Simulation summary

| Crystal | Symmetry | System | Functional | Remark | Result |
|---|---|---|---|---|---|
| Sr4Sb2N | I4/mmm | (100) surface, 7.5 Å film | r2SCAN | - | surface energy 0.71 J/m² |
| hexagonal Ti2Ir3Rh3 | P-6m2, no. 187 | Ta_Ti (site 2 of 2), 1/6 substitution | BLYP | - | density of states within about 0.4 eV of the Fermi level 0.794 states/eV per atom |
| orthorhombic VPt2Pd6 | Fmmm, no. 69 | neutral vanadium antisite on the Pd site (next to 8 Pd, 3 Pt and 1 V), pure-element reservoirs, 27-atom supercell | HSE06 | doubtful: it includes the strain energy of another functional's geometry | defect formation energy -0.99 eV |
| Sc2InAlN4 | P4mm | - | r2SCAN | - | volume 11.1 Å³ per atom |
| rhombohedral LaB2C | R-3m, no. 166 | Y_La (3-fold site), 1/6 substitution | r2SCAN | - | density of states within about 0.4 eV of the Fermi level 0.262 states/eV per atom |
| monoclinic Hf2Zr2S5Te3 | Pm, no. 6 | - | rev-vdW-DF2 | doubtful: it includes the strain energy of another functional's geometry | energy of formation -1.43 eV per atom |
| orthorhombic Au2ZnAl2 | Pmmn, no. 59 | (010) face, film thickness 4.3 Å | SOGGA | - | calculated band gap 0.00 eV |
| cubic Cr | Pm-3n, no. 223 | Mn_Cr (14-fold site), 1/32 substitution | HSE06 | - | substitution energy 1.94 eV |